Calculated properties

amorphous HfO₂ with 6.7×10¹⁴ OH/cm², tetraisopropoxohafnium adsorbed on a full inhibitor layer of (dimethylamino)trimethylsilane (bound by SiMe3(NMe2) + H* → SiC3H9* + C2H7N; 2.5 per nm²), 1.19 nm² cell | r²SCAN+rVV10 (remark: crowded by its periodic images; one patch of a glass that a learned potential made) | shortest H(molecule)–H(surface) distance 2.00 Å | h(Hf) of the precursor above the uppermost heavy atom of the unperturbed layer 1.3 Å | Bader charge of the adsorbate 0.00 e
TiN (100), bare, reaction [C12H28NSi]* + Ru(EtCp)2 → EtCp* + [C12H28NSi]Ru(EtCp)* (Ru(EtCp)2 = bis(ethylcyclopentadienyl)ruthenium) at a full inhibitor layer of (dimethylamino)dimethyl(octyl)silane (bound by SiMe2(nOct)(NMe2) → SiC12H28N* + ½ H2; 1.1 per nm²), less one molecule per cell,, 1.78 nm² cell | optB88-vdW//r²SCAN+rVV10 (remark: not checked against measurements; from a constrained structure, not a true saddle; its electronic state is in doubt) | transition-state energy relative to the separated reactants 3.78 eV | activation energy from the adsorbed state 5.19 eV